Simulation summary

Formula & Space group & System & Theory & Remark & Result & measured \\
\hline
YSc2InN4 & Pmm2, orthorhombic & +2% biaxial strain in the (001) plane & AM05 & - & hole effective mass (harmonic mean over directions) 0.350 m₀ & - \\
ordered Sn0.25Ge0.25Si0.5O2 & Pmmm, orthorhombic & +1.5% uniaxial strain along [010] & DFT (PBEsol) & - & hole effective mass (harmonic mean over directions) 1.356 m₀; E_strain 2.605 meV/atom; uniaxial tensile stress (negative in compression) 6.222 GPa & - \\
Ca2HfPbO6 & P4/mmm & - & DFT (PBEsol) & doubtful & hole effective mass (harmonic mean over directions) 0.604 m₀ & - \\
BaHfSi3O9 & P-6c2, hexagonal & -0.8% biaxial strain in the (0001) plane & mBJ & - & hole effective mass (harmonic mean over directions) 3.711 m₀ & - \\
CsBrF & I4/mmm, tetragonal & +0.75% biaxial strain in the (001) plane & DFT (PBE) & doubtful & hole effective mass (harmonic mean over directions) 3.078 m₀ & - \\
ordered Cd0.5Zn0.5P2 & F222, orthorhombic & - & vdW-DF-cx & doubtful & hole effective mass (harmonic mean over directions) 1.099 m₀ & - \\
CdSnGe2O7 & C2, monoclinic & +2% uniaxial strain along [100] & DFT (PBEsol) & - & hole effective mass (harmonic mean over directions) 2.588 m₀; E_strain 1.859 meV/atom; uniaxial tensile stress (negative in compression) 2.421 GPa & - \\
CdMnTe2 & Cm, monoclinic & -0.75% uniaxial strain along [010] & DFT (PBEsol) & doubtful & hole effective mass (harmonic mean over directions) 0.354 m₀ & - \\
LiNbS3 & R3c, rhombohedral & +0.5% biaxial strain in the (0001) plane & DFT (PBE) & - & hole effective mass (harmonic mean over directions) 0.800 m₀; E_strain 0.160 meV/atom; average in-plane normal stress (+ tensile, − compressive) 0.441 GPa & - \\
InGaAlP3 & P3m1, trigonal & +2.25% biaxial strain in the (11-20) plane & DFT (PBEsol) & - & hole effective mass (harmonic mean over directions) 0.253 m₀; E_strain 10.66 meV/atom; average in-plane normal stress (+ tensile, − compressive) 3.450 GPa & - \\
LaSi2NbO8 & I-4m2 & +2.4% biaxial strain in the (100) plane & DFT (PBEsol) & doubtful & hole effective mass (harmonic mean over directions) 1.113 m₀ & - \\
AlB2N3 & Amm2, orthorhombic & - & revPBE & doubtful & hole effective mass (harmonic mean over directions) 1.095 m₀ & - \\
ordered Mg0.5Zn0.5Sc2O4 & F-43m, cubic & +2.4% uniaxial strain along [001], other dimensions held & rev-vdW-DF2 & - & hole effective mass (harmonic mean over directions) 1.069 m₀ & - \\
B2NP & R3m & - & DFT (LDA) & doubtful: the gap is so narrow that the bands may be inverted & hole effective mass (harmonic mean over directions) 0.306 m₀ & - \\
ScInO3 & R32 & - & BLYP & doubtful & hole effective mass (harmonic mean over directions) 1.473 m₀ & - \\
GeSiO4 & Cmmm & +0.8% uniaxial strain along [100] & PBE+D3 & - & hole effective mass (harmonic mean over directions) 1.377 m₀; E_strain 0.789 meV/atom; uniaxial tensile stress (negative in compression) 3.537 GPa & - \\
Ti2N2O & Cmc21, orthorhombic & +1% uniaxial strain along [100] & LDA+U & doubtful & hole effective mass (harmonic mean over directions) 2.061 m₀ & - \\
HfTi2SiO8 & C2/m, monoclinic & +2% biaxial strain in the (001) plane, other dimensions held & DFT (PBE) & - & hole effective mass (harmonic mean over directions) 2.463 m₀; E_strain 12.86 meV/atom; average in-plane normal stress (+ tensile, − compressive) 9.922 GPa & - \\
Mg2SiO4 & Fd-3m & - & PBEsol+D3(BJ) & doubtful & hole effective mass (harmonic mean over directions) 2.598 m₀ & - \\
Pb3ZrTi2O9 & P4mm, tetragonal & +1% biaxial strain in the (001) plane & DFT (PBE) & - & hole effective mass (harmonic mean over directions) 0.524 m₀ & - \\
HgZn5S4Se2 & Cm, monoclinic & +0.5% biaxial strain in the (001) plane & DFT (r2SCAN) & - & hole effective mass (harmonic mean over directions) 0.441 m₀; E_strain 0.461 meV/atom; average in-plane normal stress (+ tensile, − compressive) 0.677 GPa & - \\
ScGa2AlS6 & R3, rhombohedral & - & DFT (LDA) & - & hole effective mass (harmonic mean over directions) 1.129 m₀; Voigt–Reuss–Hill shear modulus 35.69 GPa; Young's modulus (Voigt–Reuss–Hill average) 95.45 GPa; second-order elastic constant C11 155.0 GPa; second-order elastic constant C12 81.57 GPa & - \\
Rb2SeCl3I3 & R3m, rhombohedral & - & DFT (PBEsol) & - & hole effective mass (harmonic mean over directions) 0.869 m₀ & - \\
rutile (titanium dioxide) & - & -1.2% biaxial strain in the (110) plane & DFT (PBE) & - & hole effective mass (harmonic mean over directions) 3.847 m₀; E_strain 5.807 meV/atom; average in-plane normal stress (+ tensile, − compressive) -7.301 GPa & unstrained TiO2 (anatase, I41/amd): hole mass = 0.8 m_e (298 K) \\
wurtzite zinc oxide & P63mc, hexagonal & +2% uniaxial strain along [1-100], other dimensions held & r2SCAN+D3(BJ)-ATM & - & hole effective mass (harmonic mean over directions) 0.558 m₀; E_strain 3.010 meV/atom; uniaxial tensile stress (negative in compression) 4.135 GPa & unstrained ZnO (P63mc): hole mass = 0.59 m_e (overall value) \\
Ge3TiO8 & P2/m, monoclinic & - & DFT (r2SCAN) & - & hole effective mass (harmonic mean over directions) 1.464 m₀ & - \\
PbZn4S5 & R3m, rhombohedral & - & PW91 & - & hole effective mass (harmonic mean over directions) 0.590 m₀ & - \\
GaAlO3 & R3c, rhombohedral & - & DFT (PBE) & - & hole effective mass (harmonic mean over directions) 1.535 m₀ & - \\
8H-silicon carbide & - & -1.5% uniaxial strain along [0001] & DFT (PBEsol) & - & hole effective mass (harmonic mean over directions) 0.512 m₀; E_strain 4.289 meV/atom; uniaxial tensile stress (negative in compression) -8.176 GPa & unstrained SiC (phase not stated): hole mass = 1 m_e (mean value) \\
ordered ZnS0.8Se0.2 & R3m, rhombohedral & - & DFT (PBE) & - & hole effective mass (harmonic mean over directions) 0.400 m₀ & - \\
ordered CsPbCl1.5Br1.5 & P-4m2, tetragonal & +1% biaxial strain in the (001) plane & DFT (PBEsol) & - & hole effective mass (harmonic mean over directions) 0.198 m₀ & - \\
Tl2SnSe3 & P-1, triclinic & - & DFT (LDA) & - & hole effective mass (harmonic mean over directions) 0.326 m₀ & - \\